Computed values

Formula	Space group	Functional	Result
B3Ca5FO9	Cm, #8	hybrid DFT (HSE06)	computed band gap 6.04 eV
BaSb2Zn	P21/m, #11	DFT (PBEsol)	volume 29.0 Å³/atom